Computed values

KZnP, (11-20) film, about 8 Å thick, with Cs for the outermost K by PBEsol+D3(BJ) -> calculated band gap 1.25 eV
Sn4As3Se (space group Cmmm, orthorhombic) by optB88-vdW -> near-Fermi-level density of states (DOS, window half-width ≈ 0.4 eV) 0.452 states/eV per atom
LaY3PtCu3 (space group Pmm2) by r2SCAN -> formation energy per atom -0.51 eV/atom
B2NP(110) surface (space group Pmc2_1, orthorhombic), thickness t = 7.5 Å by SCAN -> calculated band gap 1.37 eV
Ru3WTa4 (space group I4/mmm, tetragonal), zirconium incorporated on the tantalum sublattice, 1 out of 16 by HISS -> near-Fermi-level density of states (DOS, window half-width ≈ 0.4 eV) 0.414 states/eV per atom
Ga2Se3 (space group I4_1md, tetragonal), antimony incorporated on the selenium sublattice (3-fold site), 1 out of 24 by r2SCAN -> cell parameter a 7.123 Å, lattice parameter c 11.26 Å, avg. dopant–NN distance (3 neighbors) 2.627 Å, relative change in volume per atom 1.372 %
VSi2 (space group I4/mmm), Pb substituting for Si, 1 in 18 by r2SCAN -> cell parameter a 3.163 Å, lattice parameter c 7.852 Å, avg. dopant–NN distance (10 neighbors) 2.689 Å, relative change in volume per atom 4.280 %
ordered Hf1.5Ti0.5CN (space group P4/mmm, tetragonal), neutral carbon-on-nitrogen antisite defect, 32 atoms per supercell, pure elements as reference by PET-OMat-S (machine-learned potential) -> formation energy 1.62 eV
Cu4Ni3Hf2 (space group C2/m, monoclinic) by PBEsol -> near-Fermi-level density of states (DOS, window half-width ≈ 0.2 eV) 0.452 states/eV per atom, G_VRH 84.26 GPa, Hill Young's modulus E_H 219.1 GPa, Poisson's ratio (Voigt–Reuss–Hill average) 0.300, polycrystalline longitudinal elastic wave velocity v_l 5.108 km s⁻¹, transverse acoustic velocity v_T in polycrystalline form 2.729 km s⁻¹
Ga3Ba (space group P6_3/mmc, hexagonal) by PET-OMat-S (machine-learned potential) -> lowest Γ-point phonon frequency excluding acoustic modes (imaginary reported as negative) 33.80 cm-1
Mo2VTiN4(11-20) surface (space group P3m1, trigonal), thickness t = 4.2 Å by r2SCAN -> work function Φ 3.77 eV
AlKS2 (space group C2/c, monoclinic) by SevenNet-l3i5 (machine-learned potential) -> G_VRH 8.64 GPa, Hill Young's modulus E_H 21.96 GPa, Poisson's ratio (Voigt–Reuss–Hill average) 0.271, polycrystalline longitudinal elastic wave velocity v_l 3.776 km s⁻¹, transverse acoustic velocity v_T in polycrystalline form 2.116 km s⁻¹, Debye characteristic temperature from elastic data 230.9 K
half-Heusler RuZrSb(110) surface, thickness t = 19.9 Å by HISS (remark: doubtful: it includes the strain energy of another functional's geometry) -> surface energy per unit area 1.44 J/m²
Zn2HgS2Se(11-20) surface (space group P3m1, trigonal), thickness t = 6.0 Å by HISS+SOC -> calculated band gap 2.95 eV
Nb8Ti (space group I4/mmm, tetragonal) by r2SCAN -> near-Fermi-level density of states (DOS, window half-width ≈ 0.4 eV) 1.418 states/eV per atom
SnBaS3 (space group C2/m, monoclinic) by HSE12+SOC -> calculated band gap 3.19 eV
GaTi2N (space group P6_3/mmc, hexagonal), niobium incorporated on the gallium sublattice, 1 out of 8 by MACE-MPA-0 (machine-learned potential) -> substitutional energy 1.14 eV
PdTi2Si2 (space group P4/mbm, tetragonal), neutral silicon-on-palladium antisite defect, 30 atoms per supercell, pure elements as reference by PBEsol -> formation energy 1.64 eV
chalcopyrite CuGaS2 (space group I-42d), Ge substituting for S, 1 in 16 by TASK (remark: doubtful) -> net μ_spin per cell 0.222 μB, highest spin magnetic moment among all atomic sites 0.036 μB
Al3Cu8Ni (space group C2, monoclinic), lithium incorporated on the copper sublattice (site 5 of 5), 1 out of 32 by r2SCAN -> cell parameter a 5.186 Å, cell parameter along the b axis 5.181 Å, lattice parameter c 10.98 Å, avg. dopant–NN distance (12 neighbors) 2.588 Å, relative change in volume per atom 0.205 %
La2AsTe (space group P4/mmm), (110) surface, 6.3 Å film by PBEsol -> work function Φ 3.16 eV
double perovskite WCuSr2O6(100) surface, thickness t = 5.4 Å by r2SCAN -> conduction band minimum below the vacuum level 4.81 eV
ordered SrPd2Sn0.5Ge1.5 (space group P-4m2, tetragonal) by HSE06 -> calculated band gap 0.00 eV
rutile-type SiO2, hydrogen incorporated on the oxygen sublattice, 25% H doping by r2SCAN -> lattice parameter c 2.677 Å, relative change in volume per atom 11.79 %
ZnSc2N(001) surface (space group Cmcm, orthorhombic), thickness t = 8.8 Å by r2SCAN+D3(BJ) -> work function Φ 3.49 eV
NiBi2F8, Pb substituting for Bi in a sheet, 1 in 6 by HISS (remark: not the ground state) -> VBM depth below vacuum 8.68 eV
SnSSe, antimony incorporated on the sulfur sublattice in a sheet, 1 out of 12 by HSE06 (remark: doubtful) -> conduction band minimum below the vacuum level 5.49 eV
Hf2ZrS3Se3 (space group R3), Bi substituting for Zr, 1 in 4 by MACE-MPA-0 (machine-learned potential) (remark: doubtful: it includes the strain energy of another functional's geometry) -> substitutional energy 4.18 eV
Sc2SbBi(010) surface (space group Pbcm, orthorhombic), thickness t = 3.6 Å by v2-sregTM -> conduction band minimum below the vacuum level 4.70 eV
Al3Co (space group P-1, triclinic), neutral cobalt-on-aluminum antisite defect (site 1 of 7), 32-site supercell by r2SCAN (remark: doubtful: a label or description may not fit the structure that was computed) -> mean outward NN displacement Δr around the defect 0.039 Å
Ca2NF(001) surface (space group Fd-3m, cubic), thickness t = 12.3 Å by PBEsol -> calculated band gap 1.47 eV
MgLaNi2As2 (space group C2/m), In substituting for Mg, 1 in 4 by optPBE-vdW -> near-Fermi-level density of states (DOS, window half-width ≈ 0.4 eV) 0.470 states/eV per atom